DFT results

r2SCAN predicts that antiperovskite AuCa3N has a shear modulus of 32 GPa and a Young's modulus of 82 GPa.

PBEsol+DMFT at 600 K with a fixed double counting, paramagnetic gives Gd2CoSn4 [Pnma] (double counting: fixed, bands: pbesol, kelvin: 600) a paramagnet's gap by DMFT of 0.0 eV, a mass enhancement by DMFT of 1.13, an electronic heat capacity coefficient γ by DMFT, per formula unit of 7.2 mJ/(mol K²), a paramagnet's largest lasting local moment along one axis by DMFT of 0.14 μB and a largest instantaneous local moment along one axis by DMFT of 1.37 μB.

r2SCAN gives a (10-11)-oriented surface of Ir3Si2 [P-3m1] a work function of 5.09 eV.

r2SCAN predicts that InY3N [Pm-3m] has an energy of formation of -1.18 eV/atom.

r2SCAN gives CdLiNaO2 [P3m1] an energy of formation of -1.50 eV/atom.

r²SCAN fit to orders gives Pt7Mn [Fm-3m] (transition: Néel) (remark: from a doubtful fit) a mean-field Néel temperature by the fit to orders of 60 K, a Curie-Weiss temperature by the fit to orders of -179 K, a magnon bandwidth by the fit to orders of 10 meV and a magnon speed by the fit to orders of 5.8 km/s.

the RPA on formation and cohesion (on r²SCAN's orbitals) gives MoP4 [C2/c] a cohesive energy by the RPA of 4.31 eV per atom and a formation energy by the RPA of -0.37 eV per atom.

r2SCAN gives a (102)-oriented surface of BiIn2P [I-42d] a surface energy of 0.46 J/m2.

r²SCAN+rVV10 predicts that Ba2H3I [P-3m1] has a shear modulus of 18 GPa and a Young's modulus of 46 GPa.

HSEsol predicts that Sr2Zn3Sn6 [Cmcm] has a volume of 25.1 Å³/atom.

r²SCAN+U gives Mn3(AsO4)2 (manganese(II) arsenate) [P2_1/c] a density of 4.32 g/cm³ and an energy above competing phases of -17 meV/atom.

r2SCAN gives Mn3CrP4 [Pm] a volume of 13.8 Å³/atom.